Within ωB97X-D3(BJ), the gas-phase oxidative addition Ir(hfac)(CO) + SiH4 → IrH(SiH3)(hfac)(CO) (hfac: hexafluoroacetylacetonate) is found to have a Si-H distance (broken bond, in the product) of 2.39 Å, a Si-H Mayer bond order (broken bond, in the product) of 0.12, a Ir-Si distance (new bond in the product) of 2.30 Å, a Ir-Si Mayer bond order (new bond in the product) of 1.08, a Ir-H distance (new bond in the product) of 1.57 Å and a Ir-H Mayer bond order (new bond in the product) of 0.85.
Within ωB97M-V//ωB97X-D3(BJ), the gas-phase dissociation SiHMe(OEt)2⁺ → SiH(OEt)2 + CH3⁺ (remark: not checked against measurements) is found to have a dissociation energy at 0 K of 4.45 eV.
Si:As (Fd-3m, [As] = 7.7×10²⁰ cm⁻³, 1.56% of Si sites) (periodically doped with neutral impurities, r2SCAN cell parameters from before doping, excluding SOC) was studied in HSE06 on r²SCAN geometries (remark: this method missed its lab check), where its Fermi level above the valence band edge equals 1.344 eV, its optical effective mass of the electrons equals 0.356 m_e and its unscreened plasma energy equals 1.73 eV.
planar-constrained hexagonal h-GaN with 33.3% of the cations replaced by Lu (σ = 0, single SQS configuration, Ga32Lu16N48) was studied in r²SCAN (remark: not checked against measurements), where its energy relative to the wurtzite phase equals 246.9 meV per formula unit.
Ge-doped InGaZnO4 (R3m, 6.25% of Ga sites, 7.7×10²⁰ cm⁻³) (crystal with Ga and Zn in separate layers, periodic array of neutral dopants, at the undoped r2SCAN lattice, site symmetry 3m) was studied in r²SCAN (remark: not checked against measurements), where its mean nearest-neighbor distance of Ge equals 1.858 Å, its shortest nearest-neighbor distance of Ge equals 1.833 Å, its longest nearest-neighbor distance of Ge equals 1.906 Å, its displacement of Ge from the lattice site equals 0.01 Å and its mean nearest-neighbor distance of the replaced atom in the undoped host equals 1.932 Å.
Within r²SCAN + T-matrix and Boltzmann transport, an interstitial W atom (W_i) in zinc-blende GeSi [F-43m] (ordered model, charge q = 0, n_def = 1×10²⁰ cm⁻³) (remark: this method missed its lab check; the real, disordered material conducts heat much less well) is found to have a mean phonon-defect scattering rate (0.5 THz) of 0.072 ns⁻¹, a mean phonon-defect scattering rate (1 THz) of 1.4 ns⁻¹, a mean phonon-defect scattering rate (1.5 THz) of 9.2 ns⁻¹, a mean phonon-defect scattering rate (2 THz) of 44 ns⁻¹, a mean phonon-defect scattering rate (3 THz) of 150 ns⁻¹ and a mean phonon-defect scattering rate (4 THz) of 150 ns⁻¹.
Al in solid solution in Os [P6_3/mmc] was studied in RPBE on r²SCAN geometries (remark: the same calculation in r2SCAN missed its lab check on differences between solutes), where its equilibrium activation energy of diffusion by vacancies, from its most stable site equals 5.57 eV.
Within transition-state theory on rev-vdW-DF2 on r²SCAN+rVV10 geometries, one H2O molecule in hydrogenated amorphous silicon carbide (a-SiC:H, 42 at.% H, Si40C44H60 cell) (remark: not checked against measurements; the glass is a bond-switching model; uncertain by an order of magnitude or more; a real film may be far more permeable; in some cells a lower path may be missing, or what the saddle joins is unconfirmed, or the barrier is only a lower bound for its path) is found to have a log10 of the permeability in mol/(m s Pa) (dilute gas, 200 °C, median over 5 cells) of -27.8 and a log10 of the permeability in mol/(m s Pa) (dilute gas, 400 °C, median over 5 cells) of -24.1.
Within PBEsol, monoclinic ZrO2 with a (210) twin boundary (remark: not checked against measurements; the cut leaves faces that lie above the crystal's plain ones) is found to have a work of separation of 1.91 J/m².
A surface Hf atom (bonded to 6 O, and to N of the adsorbate; 1.7 Å below the adsorbate-free surface's top heavy atom; one of 2 alike) beside the adsorbed product of the step O-Hf(NMe2)3* → O-Hf(NMe2)(NMeCH2)* + HNMe2 (earlier: Hf(NMe2)4 binds at O-H and loses NMe2 as HNMe2) on hydroxylated monoclinic HfO2(-111), with 2.3 terminal OH and 2.3 bridging OH per nm² (coverage 0.76 per nm²) was studied in r²SCAN ΔSCF on r²SCAN+rVV10 geometries (remark: its lab check passed, but had no case like this; the product may have lower forms; less sure for a transition metal in a compound), where its core-level Hf 4f7/2 binding-energy shift (relative to the substrate's own line) equals -0.14 eV, its initial-state part of the Hf 4f7/2 shift (relative to the substrate's own line) equals -0.06 eV and its final-state (screening) part of the Hf 4f7/2 shift (relative to the substrate's own line) equals -0.08 eV.
A C atom (in C3H7O2Si; bonded to 3 H and Si; one of 2 alike) of the adsorbed product of the step O-SiMe2(NMe2)* + HCOOH → O-SiMe2(O2CH)* + HNMe2 (earlier: SiMe2(NMe2)2 binds at O-H and loses NMe2 as HNMe2) on (101) surface of α-cristobalite SiO2 with a single-silanol density of 4.9 nm⁻² (adsorbed at a surface density of 0.61 × 10¹⁴ per cm²) was studied in PBEsol ΔSCF on r²SCAN+rVV10 geometries (remark: not checked against measurements; the product may have lower forms), where its core-level C 1s binding-energy shift (relative to C bonded to 3 H and Si in gaseous SiMe2(NMe2)2) equals 0.48 eV.
A Cl atom (bonded to In; one of 3 alike) of intact adsorbed InCl3 on Si(100)-(2×1) with two H atoms per dimer, one at each end (adsorbed at a surface density of 0.85 × 10¹⁴ per cm²) was studied in HSE06 ΔSCF on r²SCAN+rVV10 geometries (remark: not checked against measurements; at best metastable, as a reacted form is lower), where its core-level Cl 2p3/2 binding-energy shift (relative to Cl bonded to In in gaseous InCl3) equals -2.37 eV.